Crystal & Symmetry & System & Theory & Remark & Result \\
\hline
Cr$_5$Rh & P4/mmm & (101) slab, 10.8 Å slab & PBEsol & doubtful & average distance from each atom to its closest neighbor 2.384 Å; height difference between the highest and lowest nuclei in the film 9.782 Å; shortest interatomic contact 2.149 Å \\
Rb2SrSn2Se4 & C2/m & (100) surface, 7.9 Å film & HSE06 & - & average distance from each atom to its closest neighbor 2.956 Å; height difference between the highest and lowest nuclei in the film 6.423 Å; shortest interatomic contact 2.715 Å \\
BaGeAs & - & (11-20) film, ~9 Å thick, outermost As replaced by Sb & PBEsol & - & average distance from each atom to its closest neighbor 2.856 Å; z$_{max}$ − z$_{min}$ of the atomic positions 6.848 Å; nearest-neighbour separation between a substitutional atom and the host film 2.659 Å \\
Ti$_5$Co$_4$Cu & P4/mmm & (110) slab, 4.1 Å slab & r²SCAN & doubtful & average distance from each atom to its closest neighbor 2.373 Å; height difference between the highest and lowest nuclei in the film 2.182 Å; shortest interatomic contact 2.324 Å \\
La$_2$SbTe$_3$ & P4/nmm & (100) slab, 11.1 Å slab & r²SCAN & - & average distance from each atom to its closest neighbor 3.180 Å; height difference between the highest and lowest nuclei in the film 9.848 Å; shortest interatomic contact 3.033 Å \\
AlNbC2 & R-3m & (11-20) surface, 9.3 Å film & r²SCAN & - & average distance from each atom to its closest neighbor 2.076 Å; height difference between the highest and lowest nuclei in the film 7.789 Å; shortest interatomic contact 2.018 Å \\
HfPt3S8 & C2/m & sheet, 2 layers & HSE06+D3 & - & average distance from each atom to its closest neighbor 2.382 Å; z$_{max}$ − z$_{min}$ of the atomic positions 8.729 Å; mean layer spacing 5.779 Å \\
Zr2Ti2N3 & C2/m & (001) surface, 10.2 Å film & r²SCAN & - & average distance from each atom to its closest neighbor 2.083 Å; height difference between the highest and lowest nuclei in the film 8.476 Å; shortest interatomic contact 1.947 Å \\